InGaZnO₄ (amorphous, quench rate = 3 K/ps), Zn atom (neighbours O at 1.92, 1.97, 2.01 and 2.12 Å; nearest metal Ga at 2.80 Å; 1.83 Å from the defect) at an O vacancy (charge +1; the missing O was bonded to 1 In, 1 Ga and 1 Zn; nearest metals Ga at 1.6 Å, Zn at 1.8 Å, In at 2.0 Å, Zn at 3.4 Å and In at 3.4 Å) by r2SCAN (remark: not checked against measurements; a learned potential made the glass; the isotropic part lacks core polarization; this form is never the stable one in HSE06) -> isotropic part of the ⁶⁷Zn hyperfine interaction 26.7 MHz, smallest-magnitude principal value of the ⁶⁷Zn hyperfine tensor 24.4 MHz, zinc-67 principal hyperfine parameter A of intermediate magnitude 25.9 MHz, largest-magnitude principal value of the ⁶⁷Zn hyperfine tensor 29.9 MHz